Computed values

According to optB88-vdW//rev-vdW-DF2, the dissociation of Mo(HCl)N* into MoN* and HCl* on Mo/N-terminated β-Mo2N(001) (remark: this method puts whole depositions too far uphill) has an energy of reaction with all species adsorbed separately of 0.24 eV. According to HSE06, a regular Si-Si bond with added NH near the interface of nitrided SiO2 on Si(001) (z = 1.2 Å into Si, with z = 0 at interface 1) (remark: one site in one model; a lower structure may be missing; not checked against measurements) has a passivation reaction energy (negative if exothermic) exchanging atoms with N2 molecules and H2 molecules (Fermi level at mid-gap of Si) of -1.46 eV and a passivation reaction energy (negative if exothermic) from NH3, releasing H2 (Fermi level at mid-gap of Si) of -0.35 eV. According to r2SCAN+rVV10//rev-vdW-DF2, the reaction CH3C(CH2)C(CH3)CH3* → dmbd* + H* on Ru/Si-terminated CsCl-type RuSi(110) (dmbd: 2,3-dimethylbutadiene) (remark: not checked against measurements) has an energy of reaction with all species adsorbed separately of -0.06 eV. According to HSE06 on r2SCAN geometries, an In atom (neighbours O at 2.09, 2.11, 2.12, 2.13 and 2.21 Å; nearest metal Zn at 2.98 Å; 3.13 Å from the defect) at interstitial H (charge 0; as H on metal; nearest metals Zn at 1.8 Å, Zn at 1.8 Å, Ga at 3.1 Å, In at 3.1 Å and Zn at 3.2 Å) in a-InGaZnO (In:Ga:Zn = 1:1:4) (remark: a learned potential made the glass; the structure isn't a minimum in HSE06; this form is never the stable one in HSE06) has a s contribution to the local spin moment in the PAW sphere of -0.002 electrons, a p-orbital spin population in the atom's PAW sphere of -0.002 electrons and a local d spin magnetization in the PAW sphere of -0.001 electrons. According to ωB97M-V/SMD//B3LYP-D4, the aqueous cleavage of the Si-O bond of Si(OCH3)2(CH=CH2)-OCH3 by OH⁻ (with 3 extra explicit water molecules and 1 M etchant, via an associative route) (remark: this method missed its lab check) has a gas-phase electronic component of the free-energy barrier at 25 °C of -30.5 kJ/mol, a solvation contribution to the Gibbs free energy of activation (implicit solvent, 25 °C) of 30.5 kJ/mol, a contribution of the zero-point energy change to the free energy of activation at 25 °C of 10.5 kJ/mol, a ΔH‡_thermal (25 °C, excl. ZPE) of -3.2 kJ/mol and a contribution of the entropy of activation to ΔG‡ at 25 °C (−TΔS‡) of 61.9 kJ/mol. At the r2SCAN+rVV10 level, one nickel atom on free-standing monolayer 1H-MoSe2 with oxygen in place of one selenium of the upper face (TS for passing through the sheet) (remark: the path crosses beside the opening) shows a z − z_mid, with z_mid the mid-plane of the sheet of -1.79 Å, a Bader charge of Ni of 0.06 e, a Hirshfeld magnetic moment of Ni of 0.00 μB, a total magnetic moment of 0 μB, a d_min(Ni–Se) of 2.16 Å and a d_min(Ni–Mo) of 2.18 Å. According to DLPNO-CCSD(T)/CBS//B3LYP-D4 plus ωB97M-V/SMD solvation, aqueous Si-O scission with HF2⁻ as the etching species (Si(OH)3-OSiH3 cluster for SiO2) (2 additional explicit water molecules, 1 M etchant, associative pathway, not the lowest path found) (remark: this method missed its lab check) has a Gibbs free energy barrier at 25 °C (largest rise from the reactants or any preceding minimum) of 48.4 kJ/mol. At the transition-state theory on r2SCAN-D4//PBE0-D3(BJ) level, the gas-phase reaction Ge(OiPr)4 + H2S → Ge(OiPr)3(SH) + iPrOH (remark: not checked against measurements; the barrier from the reactants' complex may be much higher) shows a decadic logarithm of the rate per molecule (s⁻¹) at T = 200 °C with 100 Pa of the co-reactant of -4.3, a decadic logarithm of the rate per molecule (s⁻¹) at T = 300 °C with 100 Pa of the co-reactant of -3.2 and a decadic logarithm of the rate per molecule (s⁻¹) at T = 400 °C with 100 Pa of the co-reactant of -2.4. According to transition-state theory on r2SCAN+rVV10, the reaction [C4H9O3P]H* + MoO2Cl2 → [C4H9O3P]MoO2Cl* + HCl at a full inhibitor layer of butylphosphonic acid (bound by BuPO3H2 + OH* → PC4H10O3* + H2O; 4.7 per nm²) on non-crystalline Ta2O5 with 4.7 surface OH groups per square nanometer (at a gas pressure of 10 Pa, in a 1.27 nm² simulation cell) (remark: not checked against measurements; one patch of a glass that a learned potential made; the slab has a lower form; with estimated vibrations) has an Arrhenius activation energy of the reaction from the adsorbed state at 400 °C of 0.98 eV, a log10 of the prefactor of the reaction from the adsorbed state in s⁻¹ at 400 °C of 12.6, a log10 of the forward rate constant from the adsorbed state (s⁻¹) at 400 °C of 5.2, a lg(k_rev/s⁻¹), T = 400 °C of 12.4 and a log10 of the fraction of impinging molecules that react at 400 °C of -8.7. At the ωB97M-V//ωB97X-D3(BJ) level, the vapor-phase ligand metathesis of B(CH3)3 with BH3 giving BH(CH3)2 and BH2CH3 (remark: not checked against measurements) shows a heat of reaction ΔH at 298 K of -3.8 kJ/mol, a Gibbs free energy of the products relative to the reactants at 100 °C and 1 bar of -15.2 kJ/mol, a Gibbs free energy of the products relative to the reactants at 200 °C and 1 bar of -18.8 kJ/mol, a Gibbs free energy of the products relative to the reactants at 300 °C and 1 bar of -22.4 kJ/mol and a Gibbs free energy of the products relative to the reactants at 400 °C and 1 bar of -26.1 kJ/mol. According to rev-vdW-DF2, *CCHCHCHCCC + *O → *CCCHCHCCC + *OH on Mo(110) (remark: the barrier may be far too high, as the path may not begin at the reactant's lowest pose) has a TS C···H distance (bond cleavage) of 1.61 Å, a H···O distance in the TS geometry (bond making) of 1.35 Å, an absolute value of the transition-state imaginary frequency, frozen slab of 1597 cm^-1, a net Bader charge of the adsorbate at the transition state of -3.64 e and a ΔZPE‡ (forward) of -0.15 eV. According to r2SCAN, diamond-structure Ge (Fd-3m) in which B replaces 0.463% of the atoms (N_B = 2.0×10²⁰ cm⁻³) (periodically repeated neutral dopants, lattice constants fixed at the undoped r2SCAN values, no SOC, L-point conduction band edge) (remark: not checked against measurements) has a M_rms·V_cell for dopant scattering of holes (q = 0.37 Å⁻¹, states 0.16 eV from Ev) of 43 eV Å³. According to optB88-vdW//r2SCAN+rVV10, MoOCl4 adsorbed on a full inhibitor layer of pyridine (bound by pyridine → C5H4N* + ½ H2; 4.7 per nm²) on bare W(110) (1.48 nm² cell) (remark: not checked against measurements; the adsorbed precursor is ionized, so this holds only at about one per cell) has an adsorption energy for molecular (undissociated) adsorption, negative if favourable of -2.42 eV. At the transition-state theory on r2SCAN+rVV10 level, Si2H6 adsorbed on dried amorphous SiO2, with strained, exposed Si and 1.4 free OH per nm² (1.45 nm² cell) (remark: not checked against measurements; a lower, reacted state exists; one patch of a glass that a learned potential made; the slab has a lower form) shows an Arrhenius activation energy Ea,des for desorption of the intact molecule, T = 250 °C of 0.39 eV, a log₁₀ of the Arrhenius prefactor for desorption of the intact molecule, in s⁻¹, at 250 °C of 15.6, a log10[k_des,mol (s⁻¹)] at 150 °C of 11.0, a log10[k_des,mol (s⁻¹)] at 250 °C of 11.9, a log10[k_des,mol (s⁻¹)] at 350 °C of 12.5 and a log10[k_des,mol (s⁻¹)] at 450 °C of 12.9. According to r2SCAN, C at the coincidence interface of Ir(111) with bcc Ta(110) (one impurity atom per 0.77 nm², near-coincidence match of 6:5 surface cells, in-plane rotation 19.5°, misfit accommodated by straining the tantalum 0.8% and -1.3%) (remark: not checked against measurements; an idealized interface, with no sites tried inside the Ta; the conductor would break within itself first) has a free-surface segregation energy from an interstitial site in bulk Ir (negative if bound) (solute on the Ta fracture surface) of -4.02 eV. According to ωB97X-D3(BJ), the transition state for the abstraction channel leading to MoF5 + CH3F in the gas-phase reaction of MoF6 with CH3 (on the S = 1/2 spin surface) has an unsigned imaginary frequency νi of 644 cm^-1, a Mo···C separation in the additional bonding contact between the reactants of 3.50 Å, a Mayer bond order of the additional Mo–C bond between the two reactants of 0.27, a Σq_Hirshfeld (atoms of reactant 1) of -0.20 e and an excess of spin-up over spin-down electrons on the first reactant's atoms of 0.34. At the RPBE//rev-vdW-DF2 level, the formation of surface-bound Al(CH3CH(CH2)CH3) and CH3CH(CH2)CH3 fragments from adsorbed Al(CH3CH(CH2)CH3)2 on the (110) face of NiAl terminated by aluminum and nickel (remark: the saddle has no imaginary mode on a rigid slab) shows a barrier height from the adsorbed reactant to the transition state of 0.57 eV. According to r2SCAN+rVV10, MoO2Cl2 adsorbed on a full inhibitor layer of 3-hexyne (bound by hexyne → C6H9* + ½ H2; 3.0 per nm²), less one molecule per cell, on pristine Pt(111) (1.67 nm² supercell) has a closest approach of the molecule's O to any surface Pt atom of 2.17 Å, a closest approach of the molecule's Cl to any surface Pt atom of 2.40 Å, a closest approach of the molecule's Mo to any surface Pt atom of 2.56 Å, a h(Mo) of the precursor above the uppermost heavy atom of the unperturbed layer of -1.6 Å and a net Bader charge of the adsorbed molecule of -0.48 e. At the ωB97M-V//r2SCAN+rVV10 level, the reaction ZrCl3* + F* + SiCl4(g) → ZrCl4* + SiFCl3(g) at the added Zr atom (originally bonded to 6 F) on β-ZrF4(100) with one added ZrF4 unit (1.54 nm² cell) (remark: not checked against measurements; a state may be metastable) shows a reaction energy of the ligand uptake step of 0.05 eV. At the r2SCAN level, H_i defect in amorphous In-Ga-Zn oxide, cation ratio In:Ga:Zn = 3:1:2 (q = +1, hydroxyl with O–Zn = 2.08 Å and O–In = 2.16 Å, next O at 1.97 Å from H) (remark: a learned potential made the glass; this method's wavenumbers just missed their lab check) shows a harmonic O–H stretch wavenumber of 3501 cm^-1, an O-H bond length of 0.976 Å and a Bader charge of H of 0.57 e. According to r2SCAN with HSE06 band edges, a Ni interstitial defect in ferroelectric lithium tantalate (space group #161) (remark: a further charge may be stable; a lower state may be missing) has a most positive thermodynamically stable charge state of 4 e and a lowest stable charge state of 0.00 e. At the RPBE on rescaled PBEsol geometries level, the (332) facet of TiN (titanium mononitride) (space group #225) (unreconstructed stepped surface with N-terminated (111) terraces, edge termination ranked second in stability by PBEsol at midpoint chemical potentials, minimum coordination number 2 (on N), N-enriched by 0.33 atoms per period vs. bulk and terraces) (remark: not checked against measurements; a single point with large forces left, so relaxing it would change the energy; may include a rearrangement that the flat terrace's cell can't make) shows a surface energy σ (chemical potentials midway between the pure elements' limits) of 3.59 J m⁻². At the r2SCAN-D4//ωB97X-D3(BJ) level, the gas-phase dissociative ionization e⁻ + Co(CO)(NO)(SMe2) → Co(NO)(SMe2) + CO⁺ + 2 e⁻ (remark: not checked against measurements) shows a thermochemical threshold at 0 K of 16.01 eV. At the r2SCAN+rVV10 level, a free-standing (100) slab of antipolar orthorhombic (Pbca) HfO2 with 6 cation layers (2 adsorbed H2O per face per 26 Å² surface unit cell, indices based on a 10.0 × 5.2 × 5.0 Å unit cell) (remark: not checked against measurements; sensitive to the arrangement of H; the k-mesh can miss a band edge) shows a mean IE of the two faces of 7.27 eV, an average electron affinity (EA) of the top and bottom surfaces of 2.34 eV and a theoretical bandgap (counting any surface states) of 4.93 eV. According to r2SCAN, a Ga atom (bonded to 4 O; 3.86 Å from the defect) at interstitial H (charge -1; as H on metal; nearest metals In at 1.8 Å, In at 1.9 Å, Zn at 2.2 Å, Zn at 2.9 Å and Zn at 3.2 Å) in a-InGaZnO (In:Ga:Zn = 1:1:2) (remark: not checked against measurements; a learned potential made the glass; usually not the lowest form at this charge; includes a lasting rearrangement of the glass; without the cell's charged background, about 0.2 eV higher per unit of positive charge; with the core hole its sign may differ) has a Ga 1s binding energy shift without final-state effects, relative to the Ga average in the defect-free film of 0.21 eV and a ΔEB(Ga 1s, initial state) with respect to the same site in the defect-free cell of -0.28 eV. According to rev-vdW-DF2//r2SCAN+rVV10, SiCl4 adsorbed on a clean 4H-SiC (11-20) slab (coverage 0.93 per nm², reacted: split into SiCl3 (on C and Si) and Cl (on Si), 1 Si-Cl bond opened) (remark: the same calculation in r2SCAN+rVV10 missed its lab check; other products may be lower) has an adsorption energy of the reacted state relative to the gas-phase molecule (negative if exothermic) of -3.00 eV. According to optB88-vdW//rev-vdW-DF2, the reaction C2H6* → 2 CH3* on Si-terminated ZrSi2(021) (axes c < a < b) (remark: not checked against measurements) has an energy of reaction with all species adsorbed separately of -1.15 eV. At the ωB97X-D3(BJ) level, the vapor-phase ligand metathesis of Rh(CH2CHCH2)(CO)2 with Al(CH3)3 giving Rh(CH3)(CO)2 and Al(CH2CHCH2)(CH3)2 shows a Rh–C interatomic distance for the bond that reacts in the first reactant of 2.17 Å, a Mayer bond order of the reacting Rh-C bond in the first reactant of 1.51, a Hirshfeld partial charge on the Rh atom of the first reactant of 0.16 e, a length of the reacting Al–C bond in the second reactant of 1.96 Å, a Mayer's bond order for the reacting aluminum-carbon bond in the second-listed reactant of 1.05 and a Hirshfeld charge of the aluminum atom in the second reactant of 0.59 e. According to HSE06 + Boltzmann transport with a constant relaxation time, Ca2Pd2Ga (space group #15) (r2SCAN-relaxed structure, b < c < a) (remark: the same calculation in r2SCAN missed its lab check on Hall coefficients for a constant mean free path; the mean Hall coefficient's sign depends on the scattering that is assumed; so anisotropic that a polycrystal's value can lie far from the mean) has an orientation-averaged normal Hall coefficient at 295 K (low field, negative for n-type conduction) of -2.11 ×10⁻¹⁰ m³/C. At the r2SCAN + spin-orbit coupling + Boltzmann transport level, TiPt8 (space group I4/mmm) (remark: the same calculation in r2SCAN missed its lab check) shows an EMFP at 295 K, ∥ a (ρλ product / phonon-limited resistivity) of 4.76 nm, an electron mean free path in the c direction at 295 K, as the ρλ product over the electron-phonon resistivity of 4.99 nm, an electron mean free path along [100], weighted by contribution to the current, at 295 K of 5.66 nm and a current-weighted average electronic mean free path in the c direction at 295 K of 5.89 nm. At the PBE0-D3(BJ)//ωB97X-D3(BJ) level, the reactant complex (RC) for TiF4 + CH3CH(CH3)OH → Ti(CH3CH(CH3)O)F3 + HF (protolysis, gas phase) (spin singlet) (remark: not checked against measurements) shows a relative enthalpy at 298 K (vs. separated reactants) of -59.6 kJ/mol. According to r2SCAN+rVV10, a free-standing (001) film of 6 cation layers cut from tetragonal (P42/nmc) ZrO2 (indexed on a 3.6 × 3.6 × 5.2 Å cell, 2×1 cell, bare) (remark: not checked against measurements) has a bond length averaged over cation layer 1 as counted from each of the two surfaces of 2.054 Å, a bond length averaged over cation layer 2 as counted from each of the two surfaces of 2.117 Å and a bond length averaged over cation layer 3 as counted from each of the two surfaces of 2.137 Å.